formula, system, functional, remark, result
(101)-oriented alpha-cristobalite SiO2 with 4.9 Q3 Si-OH surface sites per nm², "band of the O-H stretch of hydrogen-bonded OH bonded to Hf and Si (one mode per cell) at the reacting site before the step O-HfCl3* + H2 → O-HfHCl2* + HCl (earlier: HfCl4 binds at O-H and loses Cl as HCl), 1.6 nm² surface cell", PBEsol, "not checked against measurements; rough, from few k-points", IR intensity per cell summed over both in-plane directions 840 km/mol
amorphous InGaZnO4 surface with 6.9 OH groups per nm², "band of the symmetric N-C stretch of CH2 bonded to C and N (mixed with the C-C stretch of CH3 bonded to C; rock of CH3 bonded to C; the higher in wavenumber of 2 such; one mode per cell) at the reacting site before the step O-H* + O-SiH2(NEt2)* → (O)2SiH2* + HNEt2 (earlier: SiH2(NEt2)2 binds at O-H and loses NEt2 as HNEt2), 1.2 nm² surface cell", PBEsol, "not checked against measurements; one small patch, and a learned potential made the glass; rough, from few k-points", IR intensity per cell summed over both in-plane directions 32 km/mol
β-Si3N4(0001) covered with NH2 (6.0 nm⁻²) and NH (6.0 nm⁻²), "band of the bend of NH bonded to two Si (mixed with the antisymmetric Si-N stretch of NH bonded to two Si; the 2nd highest in wavenumber of 3 such; one mode per cell) at the reacting site after the step N-HfCl3* + NH3 → N-HfCl2(NH2)* + HCl (earlier: HfCl4 binds at N-H and loses Cl as HCl), 1.5 nm² surface cell", r2SCAN+rVV10, not checked against measurements; the product may have lower forms, absolute IR intensity A per cell (E-field perpendicular to the surface) 3.2 km/mol
otherwise H-terminated Si(111), "band of the Si-B stretch of BH2 bonded to Si (one mode per cell) at the reacting site after the step BH3(g) → BH2* + H* (at two neighbouring top atoms (bare Si and bare Si)), 1.2 nm² surface cell", rev-vdW-DF2, not checked against measurements; the product may have lower forms, absolute IR intensity A per cell (E-field perpendicular to the surface) 2.1 km/mol